| compound | symmetry | case | theory | volume [Å³/atom] |
|---|---|---|---|---|
| Hg3SeTe2 | C222 | - | Stillinger-Weber (force field) | 30 |
| Mn3CoNi8 | Pmmm | - | PET-OMat-S (machine-learned potential) | 11 |
| InBSb₂ | P3m1 | under 6 GPa pressure | DFT-PBE | 23 |
| SrRu2As2 | I4/mmm | - | DFT-PBEsol | 19 |
| ordered Si₀.₃₇₅Ge₀.₆₂₅ | Pm | biaxially strained by +2% in the (010) plane | DFT-PBEsol | 22 |
| zinc-blende GaSb | F4̄3m | - | PET-OMat-S (machine-learned potential) | 30 |
| Ag₃V₂CrO₆ | C2/m | - | PBE+U | 13 |
| Hf2Zr3Ti3Si8 | Pmm2 | - | PET-MAD-S 1.6 (machine-learned potential) | 17 |
| GeHfO₃ | Pm3̄m | under 3 GPa pressure | DFT-PBE | 13 |
| HfTiNbN₃ | I4mm | biaxially strained by -1.5% in the (110) plane | PET-OMat-S (machine-learned potential) | 11 |
| W₂NbC₃ | Immm | - | DFT-PBE | 11 |
| Li2AgAl3O6 | C2/m | -1.6% biaxial strain in the (001) plane | DFT-PBE | 9 |
| ordered Mg₀.₅Zn₀.₅O | R3̄m | biaxially strained by +2% in the (0001) plane | DFT-PBE | 10 |
| AlB₇P₈ | P6̄m2 | under 1.5 GPa pressure | PET-MAD-S 1.6+D3(BJ) (machine-learned potential) | 16 |
| zinc-blende AlP | F4̄3m | +3% [001] uniaxial strain | GFN1-xTB (tight binding) | 22 |
| AgCu₂Sn | R3m | under 8 GPa pressure | DFT-r2SCAN | 15 |